Simulation summary

MACE-MPA-0 (machine-learned potential) predicts that CsBa2AsCl2 (P-6m2) has a lowest optical phonon at the zone centre (negative if imaginary) of 32.74 cm⁻¹.
LDA gives AuAlTe2 (P-3m1) an energy of formation of -0.12 eV/atom.
LDA predicts that Ag3Cu2NiSn2 (Amm2) has a density of states within about 0.2 eV of the Fermi level of 0.410 states/eV per atom.
PBEsol predicts that B2 MgSc (Pm-3m, no. 221) (-2% uniaxial strain along [110]) has a lowest optical phonon at the zone centre (negative if imaginary) of 261.4 cm⁻¹.
PET-OMat-S (machine-learned potential) predicts that Al2InN6Y3 (P31m, no. 157) has a volume of 15.2 Å³/atom.
PBEsol gives SeTeZn2 (P3m1, no. 156) (+1% biaxial strain in the (0001) plane) a strain normal to the (0001) plane of -0.576 %.
HSE06 predicts that MgPbSSe (P3m1, no. 156) (at 2 GPa) has a calculated band gap of 1.71 eV.
LDA predicts that Ca3Mn2O7 (Cmcm, no. 63) (-1.2% biaxial strain in the (001) plane) (remark: doubtful: the gap is so narrow that the bands may be inverted) has a hole mass (harmonic mean over directions) of 2.132 m_e.
PBEsol predicts that C2MoTa (P4/mmm, no. 123) has an energy of formation of -0.30 eV/atom.
PBE predicts that Fe4Mn8Y (I4/mmm, no. 139) has a largest spin moment on one atom of 2.010 μB.
Experimentally, unstrained O2Si (amorphous) has an electronic permittivity of 2.1. PBEsol predicts that stishovite (O2Si) (+1.5% shear strain between [110] and [001]) has a mean electronic relative permittivity of 3.467.
Tersoff (force field) gives GeSi5 (C2/m) (-4.5% uniaxial strain along [010]) a volume of 20.0 Å³/atom.
MACE-MPA-0+D3(BJ) (machine-learned potential) gives In4SSeTe2 (P3m1, no. 156) (remark: without LO-TO splitting) a top optical phonon of 239 cm-1.
Experimentally, H2Sr (Pnma) has a formation enthalpy of -177 kJ/mol, or -0.611 eV/atom (α, PbCl2 type, 298 K). PW91 predicts that cotunnite-type H2Sr (Pnma, no. 62) has an energy of formation of -0.70 eV/atom.
PBE+rVV10L predicts that MoS2Se2V (P-6m2, no. 187) (+1.5% biaxial strain in the (0001) plane) has a density of states within about 0.2 eV of the Fermi level of 0.408 states/eV per atom, a spin polarisation near the Fermi level of -53.41 % and a largest spin moment on one atom of 0.673 μB.
PBEsol gives Ga4InP5 (R3m, no. 160) (at 1.5 GPa) a change in volume of -1.788 %.